## α-Al2O3 (R-3c), N on O's site next to a vacancy of O, charge 0, spin 1/2, about C1 symmetry, nucleus: Al with 5 O at 1.84 to 1.94 Å, 3.39 Å from the atom with the most spin
HSE results
remark: the isotropic part lacks core polarization
²⁷Al isotropic hyperfine coupling constant: 181 MHz
²⁷Al dipolar hyperfine coupling b (A∥ = a_iso + 2b): 14.1 MHz

## AlN, arsenic replacing aluminum, charge -1, spin 1/2, about Cs symmetry, nucleus: Al with 4 N at 1.83 to 1.91 Å, 3.42 Å from the atom with the most spin, mean of 2 alike
DD-PBE0 on HSE06 geometries results
remark: this charge is never the stable one; the isotropic part lacks core polarization
²⁷Al isotropic hyperfine coupling constant: -8.80 MHz
²⁷Al dipolar hyperfine coupling b (A∥ = a_iso + 2b): 0.45 MHz